{"compound": "gaseous W(CO)5", "system": "name: pentacarbonyltungsten", "method": "PBE0-D3(BJ)//ωB97X-D3(BJ)", "electron affinity (adiabatic) [eV]": 2.26}
{"compound": "α-cristobalite SiO2(101) with single silanols (one OH per surface Si) at 4.9 per nm²", "system": "reaction O-SiMe2(OMe)* + O3 → O-SiMe(OMe)(OOOMe)* (oxidant's insertion; following O-H* + SiMe2(OMe)2 → O-SiMe2(OMe)* + MeOH; the grafted Si is bonded to one O of the surface), 1.63 nm² surface cell", "method": "transition-state theory on RPBE//r²SCAN+rVV10", "remark": "not checked against measurements; a lower path may exist; one determinant describes ozone poorly", "log rate (base 10, s⁻¹ per free site) with the gas at 1 Torr as the initial state, at 100 °C": -15.3, "log rate (base 10, s⁻¹ per free site) with the gas at 1 Torr as the initial state, at 200 °C": -11.7, "log rate (base 10, s⁻¹ per free site) with the gas at 1 Torr as the initial state, at 300 °C": -9.2, "log rate (base 10, s⁻¹ per free site) with the gas at 1 Torr as the initial state, at 400 °C": -7.5}
{"compound": "reaction Ru(CH3)Cp(CO)2* + O* → Ru(CH2)Cp(CO)2* + OH* on Ru(0001) precovered with 10.1 O per nm²", "system": "surface cell area 1.59 nm²", "method": "harmonic transition-state theory on rev-vdW-DF2", "remark": "this method missed its lab check on clean surfaces' barriers; the barrier may be too high, as the path starts above the reactants' lowest state; may be too fast, as any rise to the separated fragments isn't counted", "base-10 logarithm of the per-site forward rate constant in s⁻¹ at 200 °C and unit coverages": -3.1, "base-10 logarithm of the per-site forward rate constant in s⁻¹ at 300 °C and unit coverages": 0.1, "base-10 logarithm of the per-site forward rate constant in s⁻¹ at 400 °C and unit coverages": 2.4}
{"compound": "amorphous In-Ga-Zn oxide (In:Ga:Zn = 1:2:1)", "system": "Ga atom (bonded to 4 O; 3.65 Å from the defect) at an O vacancy holding one H (charge -1; as H on metal; the missing O was bonded to 2 In and 1 Ga; nearest metals Zn at 1.6 Å, Ga at 1.7 Å, In at 2.3 Å, In at 2.5 Å and In at 3.7 Å)", "method": "HSE06 on r²SCAN geometries", "remark": "such values missed their lab check; a learned potential made the glass; metals trap two of the electrons, and in HSE06 such forms are almost never as stable as charge +1", "⁷¹Ga C_Q [MHz]": 10.1}
{"compound": "gaseous Rh(CH3C(O)O)F5", "method": "ωB97M-V//ωB97X-D3(BJ)", "multiplicity of the most stable spin state": 4}
{"compound": "HfO2:Y (6.25 cat%) in the monoclinic P21/c phase with compensating V_O on 1.56% of sites", "system": "epitaxially strained to the (001) plane of the polar phase at -2% biaxial strain, in its own lowest-energy orientation, single Hf30Y2O63 SQS", "method": "HSE06 on r²SCAN+rVV10 geometries", "remark": "not checked against measurements", "HOMO energy relative to the polar Pca2_1 film, anion-aligned [eV]": -0.12, "conduction band minimum relative to that of the polar Pca21 film (aligned at the anions) [eV]": 0.10}
{"compound": "single NbOCl2 sheet adopting the NbOI2 crystal structure", "system": "biaxial strain of -2%, optimized from a polar starting geometry", "method": "r²SCAN+rVV10", "remark": "not checked against measurements; it has no polar well", "Nb–O bond distance, Nb coordination number 6 [angstrom]": 1.90, "shortest Nb–Cl interatomic distance for Nb with 6 neighbours [angstrom]": 2.44, "max. Nb-Cl distance (Nb CN = 6) [angstrom]": 2.52}
{"compound": "an O vacancy with added F near the interface of amorphous HfO2 on amorphous SiO2", "system": "5.5 Å into the amorphous SiO2 from interface 1", "method": "HSE06", "remark": "one site in one model; this method missed its lab check", "(+1/-1) charge transition level above the a-HfO2 VBM [eV]": 4.08}